We ran rev-vdW-DF2 on outward migration of fluorine at Cu(111) (F_sub → F_ads between lowest-energy sites, starting depth ≤ 2.15 Å, weakest-bound of 3 adatoms per cell (5.9 nm⁻²), the rest coadsorbed) (remark: not checked against measurements; a host atom moved far off its site; metastable, as a structure with another adatom moved lies lower; a lower route may have been missed; rough, as the saddle is mainly a motion of other atoms; the saddle leads to a state with another adatom moved) and found that its ZPE(TS) − ZPE(IS) is -0.01 eV and its pre-exponential factor at 300 °C is 3.5e+12 s⁻¹.